crystal, space group, case, method, remark, result
α-Bi2Se3, -, "arsenic replacing selenium (As_Se), Wyckoff position 6c, coordinated by 3 Bi at an average distance of 2.85 Å", DD-RSH-CAM, -, "distance from the As atom to its nearest neighbour, Se (charge +5) 2.38 Å; displacement of the As atom from the lattice site (charge +5) 1.69 Å"
SiH2I2 adsorbed on Si-terminated tetragonal WSi2(112) precovered with 12.9 O per nm², -, 1.24 nm² cell, r²SCAN+rVV10//rev-vdW-DF2, the same calculation in rev-vdW-DF2 missed its lab check on clean surfaces; the surface itself rearranges; it may split as it lands; may include a further rebuilding of the surface; it binds differently on the clean surface, change in adsorption energy from the clean surface (positive if weaker) -0.20 eV
clean Ni(111), -, "ordered monolayer of the carboxylic acid C13H23F3O2 (R-COOH → RCOO* + ½ H2, R = 12,12,12-trifluorododecyl), 3.85 molecules per square nanometre, with 1 in the computational cell", BEEF-vdW on rev-vdW-DF2 geometries, not checked against measurements, "reaction energy per molecule (from the uncoated surface and the gas, negative if favourable) -1.29 eV; work function of the uncoated surface 5.28 eV"
[Mn(C6H5O7)(OH)(H2O)4]²⁻ in aqueous solution, -, "distorted octahedral, sextet, ligand bound by 1 carboxyl O, protonated at alcohol O; ligand, in any protonation state: citrate", B3LYP-D4/C-PCM with no outer waters, -, bond length from Mn to the ligand's carboxyl O 2.148 Å; bond length from Mn to hydroxide 2.059 Å; shortest bond length from Mn to water 2.232 Å; longest bond length from Mn to water 2.509 Å
a-InGaO (In:Ga = 2:1), -, "In atom (bonded to 6 O at 2.15 to 2.20 Å), melt-quench model no. 6, without defects", HSE06 on r²SCAN geometries, "such values missed their lab check, which had only other elements; a learned potential made the glass; the sign means little, as η is near 1", quadrupole coupling C_Q of ¹¹⁵In -69 MHz
Ni2Si (nickel silicide), "Pnma, No. 62", "antimony hopping between interstitial positions, c > a > b", RPBE on r²SCAN geometries, "not checked against measurements; the whole cell distorts, so it may depend on the cell's size", migration barrier (along [010]) 1.71 eV; migration barrier (in all three dimensions) 1.86 eV; solution energy at the highest saddle (against bulk Sb) 6.86 eV
Si, -, "complex of a substitutional zinc dopant and the chromium interstitial (Zn_Si–Cr_i), q = 0, S = 2, approx. Cs point group", r²SCAN on HSE06 geometries, -, net spin on all the Cr atoms 3.49 electrons; net spin on all the Si atoms 0.54 electrons; net spin on all the Zn atoms -0.03 electrons
TiB2 (titanium boride), "P6/mmm, No. 191", "germanium replacing boron (Ge_B), chemical-potential range limited by precipitation of the pure elements or by vacancies forming spontaneously, without other compounds as competing phases", PBEsol on r²SCAN geometries, not checked against measurements; may not be converged with the cell's size, "solution energy (Ti-rich, Ge from bulk Ge) 2.60 eV; solution energy (B-rich, Ge from bulk Ge) 4.30 eV"
"O interstitial (O_i) near the interface, m-HfO2(001) on a-SiO2", -, "d = 5.4 Å from interface 2 into a-SiO2, bonding: 2 Si (q = 0), 2 Si (q = -2)", hybrid DFT (HSE06), one site in one model; shallow levels aren't counted; the defect moves or rebonds away from this site, stable charge with the Fermi level at the VBM of monoclinic HfO2 0.00 e; stable charge with the Fermi level at the CBM of monoclinic HfO2 -2 e
clean Ag(111), -, "ordered monolayer of the alkyne C20H38 (R-C≡CH → RCC* + ½ H2, R = octadecyl), 4.63 molecules per square nanometre, with 1 in the computational cell", r²SCAN+rVV10 on rev-vdW-DF2 geometries, not checked against measurements, "reaction energy per molecule (from the uncoated surface and the gas, negative if favourable) -1.73 eV; work function of the uncoated surface 4.53 eV"
amorphous Ga-Zn oxide (Ga:Zn = 1:1), -, "Zn atom (bonded to 4 O; 3.90 Å from the defect) (the higher in coupling of 2 such) at an O vacancy (charge 0; the missing O was bonded to 1 Ga and 3 Zn; nearest metals Zn at 1.4 Å, Zn at 1.8 Å, Zn at 2.1 Å, Ga at 2.2 Å and Ga at 3.5 Å)", HSE06 on r²SCAN geometries, such values missed their lab check; a learned potential made the glass, quadrupole coupling C_Q of ⁶⁷Zn 28.1 MHz
4H-CSi, -, "complex of chlorine replacing carbon and titanium replacing silicon (Cl_C–Ti_Si), ground-state structure at each charge state q", DD-r²SCAN, not checked against measurements, "relaxation volume (charge +2, Fermi level at the valence band top) 15.3 Å³; relaxation volume (charge +2, Fermi level at the conduction band bottom) 16.2 Å³; slope of the formation energy with tensile biaxial strain in the (001) plane (charge +2, Fermi level at the valence band top) -614 meV/%; slope of the formation energy with tensile strain under uniaxial stress along [100] (charge +2, Fermi level at the valence band top, minimum over orientations) -251 meV/%; slope of the formation energy with tensile strain under uniaxial stress along [100] (charge +2, Fermi level at the valence band top, maximum over orientations) -233 meV/%"
HfZrO4, Pc, "Ag on Hf's site, polar orthorhombic phase, Hf and Zr in alternate (001) planes, charge -2, spin 1/2, about C1 symmetry, nucleus: O with 1 Hf at 2.12 Å, 2 Zr at 2.14 to 2.21 Å and 1 Ag at 2.28 Å, 2.28 Å from the atom with the most spin", hybrid DFT (HSE06), -, principal ¹⁷O hyperfine value (smallest in size) -22.9 MHz; principal ¹⁷O hyperfine value (middle in size) -23.0 MHz; principal ¹⁷O hyperfine value (largest in size) -70.6 MHz; core-polarization part of the isotropic ¹⁷O hyperfine coupling 13.1 MHz
"RuO* → Ru* + O* on the Al,Ru-terminated (110) face of RuAl", -, -, harmonic transition-state theory on rev-vdW-DF2, this method missed its lab check on barriers, "log10 of the forward rate constant in s⁻¹ (200 °C) 9.7; log10 of the forward rate constant in s⁻¹ (300 °C) 10.1; log10 of the forward rate constant in s⁻¹ (400 °C) 10.4; log10 of the backward rate constant in s⁻¹ (300 °C, per site at unit coverages) 6.2"
amorphous In-Ga-Zn-O (In:Ga:Zn = 1:4:1), -, "Ga atom (bonded to 4 O at 1.78 to 1.94 Å), melt-quench model no. 6, without defects", DFT (r2SCAN), such values missed their lab check; a learned potential made the glass, quadrupole coupling C_Q of ⁷¹Ga 24.1 MHz; field-gradient asymmetry η 0.43
Nb4N3 (niobium nitride), "I4/mmm, No. 139", "palladium diffusing by the vacancy mechanism, Nb-site substitutional–vacancy pair, vacancy also on the Nb site", optB86b-vdW on r²SCAN geometries, not checked against measurements; activation energies built on it missed their lab check, migration barrier (within the (001) plane) 3.43 eV; upper bound on the migration barrier (in all three dimensions) 3.95 eV; top of the highest hop in which the guest moves (above the lowest guest-vacancy pair) 1.69 eV
β-Ga2O3, C2/m, "Ca on Ga's site next to Cl on O's site, charge 0, on the Ga site with 6 O at 1.94 to 2.07 Å and the O site with 3 Ga at 1.84 to 1.94 Å, atom: Ca with 5 O at 2.12 to 2.30 Å and 1 Cl at 2.55 Å, part of the defect", DFT (r2SCAN), -, Bader charge of Ca (ground state) 1.54 e
amorphous In-Ga-Zn-O (In:Ga:Zn = 2:3:1), -, "O atom (bonded to 1 In and 3 Ga at 1.81 to 2.28 Å), melt-quench model no. 8, without defects", DFT (r2SCAN), such values missed their lab check; a learned potential made the glass, quadrupole coupling C_Q of ¹⁷O -2.16 MHz; field-gradient asymmetry η 0.53
an extra Ge atom in amorphous sp²-bonded BN, -, Fermi level at mid-gap, r²SCAN+rVV10 on r²SCAN geometries, not checked against measurements; the glass is a bond-switching model; no lower charge was tried; the guest binds to a flaw of the glass in some cells, most stable charge state 0.00 e
4H polytype of SiC (P6₃mc) with lead substituted for 2.78% of its silicon atoms (1.3×10²¹ dopants per cm³), -, "periodic supercell, dopant charge state q = 0, h site next to 4 C, undoped r2SCAN cell parameters, site point group 3m, SOC not included", DFT (r2SCAN), "not checked against measurements; another form is close in energy, and other methods may prefer it", "band velocity relative to the undoped band's (corrected for the array's band folding, conduction band, at the level that one electron per dopant would reach) 0.99; spectral weight kept by the unfolded band (conduction band, at the level that one electron per dopant would reach) 91 %; share of the band on Pb (conduction band, at the level that one electron per dopant would reach) 1.9 %; share of the band on the replaced atom before doping (conduction band, at the level that one electron per dopant would reach) 1.9 %"
α-Ga2O3 (R-3c) with Ge on 3.12% of the Ga sites (1.3×10²¹ cm⁻³), -, "periodic array of neutral dopants, at the undoped r2SCAN lattice, no spin-orbit coupling", DFT (r2SCAN), not checked against measurements, shift of the valence band edge on doping (aligned at the host's cores) -0.040 eV; spectral weight kept by the valence band edge 98 %; share of the valence band edge on Ge 0.0 %; shift of the conduction band edge on doping (aligned at the host's cores) -0.141 eV; spectral weight kept by the conduction band edge 98 %; share of the conduction band edge on Ge 3.7 %
Si2H6* + Br* → SiH3SiH2* + HBr* on ScSi(010) (axes c < a < b) with mixed Sc/Si termination, -, -, optB88-vdW//rev-vdW-DF2, not checked against measurements, reaction energy (each species adsorbed separately) 2.31 eV
bare InAs(110) slab, -, "etch step CH3F(g) → CH3 (on 1 As) + F (on 1 In) (CH3F breaking its C-F bond), cell area 1.57 nm²", r²SCAN+rVV10, -, F-C distance at the transition state (a bond that the reaction breaks) 1.84 Å; lower bound on the transition state's imaginary frequency 480 cm-1
"Ti(NMe2)4 adsorbed on fluorinated rutile TiO2(110), with 5.2 terminal F and 5.2 bridging F per nm²", -, "coverage 0.87 per nm², reacted: its Ti on 2 F, rearranged, and in the adsorbate 1 N-N bond formed", r²SCAN+rVV10, "not checked against measurements; electrons probably enter the slab's conduction band, so it's sensitive to the cell and method; depends on the slab's thickness; the surface is metastable, as it has a lower form; other products may be lower", reactive adsorption energy from the gas (negative if exothermic) -2.85 eV